Calculated properties

monoclinic Ag3 Bi1 S2 Te2 [C2] by rMGGAC => calculated band gap 0.00 eV
cubic Cr1 Cu1 Nb2 [Fm$\bar{3}$m] by PET-OMAD-S (machine-learned potential) => shear modulus (Hill average) 23.86 GPa, Young's modulus (Hill average) 68.52 GPa, elastic constant C11 198.7 GPa, elastic constant C12 168.0 GPa, elastic constant C44 32.05 GPa, Poisson's ratio (Hill average) 0.436
orthorhombic Hg1 Mg1 S2 [Pmn2$_1$] by HSE06 => formation energy -0.85 eV/atom
orthorhombic Br4 Cl1 I1 In4 Rb2 [Cmmm] by r2SCAN => formation energy -1.19 eV/atom
rhombohedral In2 P2 Sr1 [R$\bar{3}$m] by PET-OMAD-S (machine-learned potential) => shear modulus (Hill average) 36.19 GPa, Young's modulus (Hill average) 88.67 GPa, elastic constant C11 108.9 GPa, elastic constant C12 25.18 GPa, elastic constant C13 29.26 GPa, elastic constant C33 98.72 GPa
rhombohedral Cd1 Pb3 S5 Sn1 [R3m] by PBEsol (remark: doubtful: the gap is so narrow that the bands may be inverted) => mean electron effective mass 0.14 m_e
orthorhombic Ca1 O2 [Immm], -0.75% biaxial strain in the (100) plane by r2SCAN => lattice constant a 4.034 Å, lattice constant b 4.154 Å, lattice constant c 4.546 Å, density 3.141 g/cm³, mean distance to the nearest neighbour 1.800 Å, shortest distance from O to its first shell of neighbours 1.503 Å; vs expt.: unstrained Ca1 O2 (I4/mmm): density = 3.23 g/cm³
rhombohedral O4 Sc2 Zn1 [R3m] by rigid-ion Morse (force field) => bulk modulus 167 GPa